Calculations on Au on a lattice site neighboring the vanadium interstitial in silicon-I (charge 0, spin 1, about C3v symmetry, nucleus: Si with 4 Si at 2.36 to 2.42 Å and 1 V at 2.74 Å, 2.74 Å from the atom with the most spin, mean of 3 alike) with HSE (remark: the isotropic part lacks core polarization) yield an eigenvalue of A(²⁹Si) closest to zero of -4.38 MHz, a ²⁹Si principal hyperfine coupling constant (intermediate in magnitude) of 7.92 MHz and a ²⁹Si principal hyperfine coupling constant of largest magnitude of 8.82 MHz.
With HSE, we obtain for P on Si's site next to interstitial H in 3C-SiC (space group F-43m) (3C polytype, charge +1, spin 1/2, about C3v symmetry, nucleus: Si with 4 C at 1.86 to 1.92 Å, 2.66 Å from the atom with the most spin, mean of 3 alike) (remark: this charge is never the stable one; the isotropic part lacks core polarization) an eigenvalue of A(²⁹Si) closest to zero of -35.7 MHz, a ²⁹Si principal hyperfine coupling constant (intermediate in magnitude) of -36.8 MHz and a ²⁹Si principal hyperfine coupling constant of largest magnitude of -40.1 MHz.